Computed values

We ran DFT-r2SCAN on the Nb-Cr-Ru compound Nb4Cr3Ru (Pmmm, orthorhombic) and found that its real part of the dielectric function at 633 nm is 9.6 and its imaginary part of the dielectric constant at a wavelength of 633 nm is 33.